Si dangling bond (backed by two O and one Si) with added CH3 near the interface of SiO2 on Si0.75Ge0.25(110) strained to Si, at a depth of 1.4 Å in amorphous SiO₂ from interface 1
functional: HISS
remark: one site in one model; shallow levels aren't counted; a lower structure may be missing
charge state stable throughout the band gap of Si₀.₇₅Ge₀.₂₅: 0.00 e